[HSE] Sr3Lu2O5Te in P4/mmm, tetragonal: volumetric mass density = 6.508 g/cm^3, avg. NN distance rNN = 2.427 Å, lattice parameter a = 4.303 Å, lattice constant c = 11.30 Å, mean bond length between the Lu site and its 5 nearest neighbours = 2.150 Å
[r²SCAN] BaSrAu3Ge4As in Pmm2: volumetric mass density = 8.744 g/cm^3, avg. NN distance rNN = 2.783 Å, lattice parameter a = 4.670 Å, lattice parameter b = 4.686 Å, lattice constant c = 10.25 Å, mean distance between the Ge site and its first-shell neighbors = 2.654 Å
[r²SCAN] BaCuZn2 in R3m, rhombohedral: volumetric mass density = 5.851 g/cm^3, avg. NN distance rNN = 2.704 Å, lattice parameter a = 4.331 Å, lattice constant c = 17.38 Å, d_min(Cu–any atom) = 2.510 Å
[r²SCAN] VPd3 in Pm-3m, cubic, -0.5% (001) biaxial strain: volumetric mass density = 10.61 g/cm^3, avg. NN distance rNN = 2.728 Å, shortest V–neighbor distance in the first coordination shell = 2.728 Å, longest V bond length in the first coordination shell = 2.741 Å
[r²SCAN] Cd2Be3S3Se2 in Imm2, orthorhombic: volumetric mass density = 4.310 g/cm^3, avg. NN distance rNN = 2.254 Å, lattice parameter a = 3.702 Å, lattice parameter b = 3.760 Å, lattice constant c = 28.01 Å, mean bond length between the Be site and its 4 nearest neighbours = 2.199 Å
[r²SCAN] TiOF (titanium(III) oxyfluoride) in P41212, tetragonal: volumetric mass density = 4.002 g/cm^3, avg. NN distance rNN = 1.934 Å, lattice parameter a = 4.835 Å, lattice constant c = 5.884 Å, mean bond length between the Ti site and its 6 nearest neighbours = 2.034 Å [lab value: TiOF (rutile, P42/mnm): density 4.22 g/cm³ (X-ray density, X-ray cell)]
[r2SCAN+D3(BJ)] GeH3BrClF in Pnma, orthorhombic: volumetric mass density = 2.527 g/cm^3, avg. NN distance rNN = 1.744 Å, lattice parameter a = 10.38 Å, lattice parameter b = 6.807 Å, lattice constant c = 7.817 Å, mean bond length between the Ge site and its 3 nearest neighbours = 1.513 Å
[HSE06+D3] ScNbF8 in Amm2, orthorhombic: volumetric mass density = 3.977 g/cm^3, avg. NN distance rNN = 1.944 Å, lattice parameter a = 6.961 Å, lattice parameter b = 6.240 Å, lattice constant c = 5.573 Å, mean bond length between the Sc site and its 6 nearest neighbours = 2.078 Å
[r²SCAN] LiK2F6 in P-62m, hexagonal: volumetric mass density = 2.671 g/cm^3, avg. NN distance rNN = 2.197 Å, lattice parameter a = 6.507 Å, lattice constant c = 3.377 Å, mean bond length between the K site and its 6 nearest neighbours = 2.691 Å
[r²SCAN] SnSi7 in R-3m, rhombohedral: volumetric mass density = 3.049 g/cm^3, avg. NN distance rNN = 2.389 Å, lattice parameter a = 3.883 Å, lattice constant c = 78.90 Å, mean bond length between the Sn site and its 4 nearest neighbours = 2.719 Å
[GGA-PBEsol] Ti3MoCo4 in R-3m: volumetric mass density = 7.721 g/cm^3, avg. NN distance rNN = 2.521 Å, lattice parameter a = 4.169 Å, lattice constant c = 20.38 Å, mean bond length between the Mo site and its 14 nearest neighbours = 2.719 Å
[r²SCAN] CuCoS2 in P63/mmc, hexagonal: volumetric mass density = 4.829 g/cm^3, avg. NN distance rNN = 2.169 Å, lattice parameter a = 3.354 Å, lattice constant c = 13.17 Å, mean bond length between the Cu site and its 2 nearest neighbours = 2.141 Å